Simulation summary

Calculations on lithium at the mercury position (Li_{Hg}) in SnHgAg2Te2S2 [C2] (under the most favorable growth conditions for the defect) with r²SCAN+rVV10 with HSE06 band edges yield a formation energy ΔE_f with the Fermi level at the center of the bandgap of 0.49 eV.
With r²SCAN with HSE06 band edges, we obtain for aluminum at the hafnium position (Al_{Hf}) in HfCu2Te2Se [C2/m] (under the most favorable growth conditions for the defect) a formation energy ΔE_f with the Fermi level at the center of the bandgap of 0.63 eV.
With r²SCAN with HSE06 band edges, we obtain for a hydrogen interstitial (H_{i}) in chromatite (CrCaO4) (under the most favorable growth conditions for the defect) a formation energy ΔE_f with the Fermi level at the center of the bandgap of 0.11 eV.
With r²SCAN with HSE06 band edges, we obtain for Al on Na's site in Rb2NaAl6F21 [C2] (in the growth that favours it most) (remark: further charges may be stable; By its imaginary polar vibration the perfect crystal would distort at 0 K, and these numbers are for the undistorted form) a formation energy ΔE_f with the Fermi level at the center of the bandgap of -2.57 eV.